Calculated properties

When hafnium-site palladium in CdI2-type hafnium(IV) sulfide is calculated with HSE06 hybrid DFT (remark: a further charge may be stable; a lower state may be missing), the lowest stable net charge is -2 e.

We ran r2SCAN with HSE06 band edges on Cd on Sr's site in cubic SrTiO3 [Pm-3m] and found that its lowest stable net charge is 0.00 e.

We ran DD-RSH-CAM on cadmium-site lead in CdTe (cadmium(II) telluride) (remark: a further charge may be stable) and found that its lowest stable net charge is 0.00 e.

When boron-site gadolinium in cubic boron nitride is calculated with DD-RSH-CAM, the lowest stable net charge is 0.00 e.

When zinc-site platinum in Zn₄SeS₃ [P4̄3m] (chemically ordered alloy) is calculated with DD-RSH-CAM (remark: a further charge may be stable), the lowest stable net charge is -2 e.

When In on La's site in hexagonal La2O3 [P-3m1] is calculated with DD-RSH-CAM (remark: a further charge may be stable), the lowest stable net charge is -2 e.

We ran r2SCAN with HSE06 band edges on Pt on Pb's site in tetragonal PbTiO3 [P4mm] (remark: a further charge may be stable) and found that its lowest stable net charge is 0.00 e.

When yttrium-site niobium in rhombohedral yttrium oxide fluoride is calculated with r2SCAN with HSE06 band edges (remark: the carriers may be the host's own; a charge may not be stable; a further charge may be stable), the lowest stable net charge is -3 e.

When hafnium-site tungsten in HfZrO₄ (hafnium zirconate) [P1̄] (chemically ordered alloy) is calculated with DD-RSH-CAM (remark: the carriers may be the host's own; a charge may not be stable), the lowest stable net charge is -4 e.

We ran HSE06 hybrid DFT on Pd on Mo's site in 3R-MoS2 [R3m] (remark: a charge may not be stable; a lower state may be missing) and found that its lowest stable net charge is -2 e.

We ran HSE06 hybrid DFT on aluminum-site bismuth in GaAlSb₂ [P4̄m2] (chemically ordered alloy) and found that its lowest stable net charge is 0.00 e.

We ran r2SCAN+rVV10 with HSE06 band edges on interstitial Mg in Ge4Se3S [P-1] (an ordered alloy) (remark: a further charge may be stable; a lower state may be missing; the guest may have taken a host atom's site) and found that its lowest stable net charge is 0.00 e.